First-principles data

| Formula | Symmetry | System | Method | Theoretical E_gap [eV] |
|---|---|---|---|---|
| Sn2Zn2SSe3 | R3m | - | DFT-HSE06 | 0.8 |
| Ga3ScO6 | P-6m2 | - | DFT (LDA) | 2.1 |
| BaRbP | P63/mmc | - | DFT-HSE06 | 1.4 |
| Hf6TeSe3 | Amm2 | +1.5% biaxial strain in the (001) plane | HSE06+D3(BJ) | 0.0 |